compound  case  method  remark  transition level above valence band of monoclinic HfO2 (0/-1) [eV]
near-interface V_O–H defect in the m-HfO2(001)/a-SiO2 stack  5.9 Å from interface 1 in m-HfO2  HISS  one site in one model; a metastable level in HSE06; includes a wider rearrangement of the stack; its depth differs with its charge; the same calculation in HSE06 missed its lab check  5.78